First-principles data

- NaFeO$_{6}$Cl (P312, #149): TM max. atomic spin moment m$_{s}$ 1.621 μ_B
- BeZnSeTe (Pmm2, #25), +1.5% [001] uniaxial strain: DD-r2SCANH theoretical band gap E$_{g}$ 2.60 eV
- La$_{2}$PdCu (P4/mmm, #123): PBEsol elastic constant C$_{13}$ 54.86 GPa, elastic constant C$_{33}$ 80.12 GPa, elastic constant C$_{44}$ 13.02 GPa, VRH Poisson's ratio 0.398, v$_{L}$ (polycrystal) 3.264 km/s, polycrystalline shear wave velocity 1.344 km/s
- In$_{6}$N$_{2}$P$_{2}$SbAs (P1, #1): r2SCAN+SOC DOS near E$_{F}$ (about ±0.4 eV) 0.056 states/eV per atom
- Cd2Zn3O5 (Cm), +2.4% uniaxial strain along [100]: PET-MAD-S 1.6 (machine-learned potential) lowest zone-center optical phonon frequency (negative if imaginary) 60.83 cm⁻¹
- Ca$_{3}$N$_{2}$ (P6$_{3}$/mmc, #194): r2SCAN50 theoretical E$_{g}$^dir 4.830 eV [measured: Ca3N2 (α, anti-bixbyite, Ia-3): band gap = 1.55 eV]
- KAsF$_{6}$ (R$\bar{3}$, #148): r2SCAN E$_{f}$ -2.65 eV per atom
- Si2CGe (P63mc), -2.25% biaxial strain in the (0001) plane: PBEsol volume 14.7 Å^3/atom
- Zn$_{6}$SnO$_{8}$ (Fm$\bar{3}$m, #225): rigid-ion Morse (force field) v$_{L}$ (polycrystal) 6.022 km/s, polycrystalline shear wave velocity 3.420 km/s, Debye temperature Θ$_{D}$ from the average sound velocity 522.4 K
- Y2IrSi (Amm2): PET-OMat-S (machine-learned potential) volume 22.1 Å^3/atom
- In$_{2}$Al$_{2}$AsSb$_{3}$ (Pmm2, #25): r2SCAN volume 30.4 Å^3/atom
- SrPd (Cmcm): MACE-MPA-0 (machine-learned potential) volume 28.2 Å^3/atom